DFT results

Calculations on triclinic C₁₈H₁₂N₂S₂ [#2] with r2SCAN+D3(BJ) yield a heat of formation of 0.0 eV atom⁻¹.
Calculations on monoclinic Ag₂Se₃Si [#14] with r2SCAN yield a heat of formation of -0.3 eV atom⁻¹.
With SevenNet-0 (machine-learned potential), we obtain for tetragonal Hf₅Mn₄Ru [#123] a heat of formation of -0.3 eV atom⁻¹.
With LDA, we obtain for orthorhombic Co₄Ir₃Ru [#47] (remark: doubtful: it includes the strain energy of another functional's geometry) a heat of formation of 0.0 eV atom⁻¹.
Calculations on trigonal BrIrTe [#156] with vdW-DF yield a heat of formation of -0.3 eV atom⁻¹.
Calculations on monoclinic Pt₂S₄Te₂Zr [#12] with r2SCAN+D3(BJ) yield a heat of formation of -0.7 eV atom⁻¹.
Calculations on BaPtTeSe6 [P312] with r2SCAN yield a heat of formation of -0.5 eV atom⁻¹.
Calculations on monoclinic Mg₂PbSe₃ [#11] with PET-OMat-S (machine-learned potential) yield a heat of formation of -1.0 eV atom⁻¹.
With MACE-MPA-0 (machine-learned potential), we obtain for orthorhombic Ni₂TaW₃ [#65] a heat of formation of 0.0 eV atom⁻¹.
Calculations on tetragonal Au₂InY₂ [#127] with r2SCAN yield a heat of formation of -0.9 eV atom⁻¹.
With PBEsol, we obtain for hexagonal ordered Cs₂Rb₀.₅K₀.₅Sb [#189] a heat of formation of -0.4 eV atom⁻¹.
With r2SCAN, we obtain for cubic MoSe₃Sr [#221] a heat of formation of -0.9 eV atom⁻¹.
With r2SCAN, we obtain for tetragonal CuPt₁₂Re₃ [#123] a heat of formation of 0.0 eV atom⁻¹.
Calculations on V2CrCu [P4/mmm] with PET-OMat-S (machine-learned potential) yield a heat of formation of 0.1 eV atom⁻¹.
Calculations on BaPbSnO4 [Cmc21] with r2SCAN yield a heat of formation of -2.1 eV atom⁻¹.
Calculations on orthorhombic ordered PbMg₀.₅Zn₀.₅Se₂ [#47] with MACE-MPA-0 (machine-learned potential) yield a heat of formation of -0.6 eV atom⁻¹.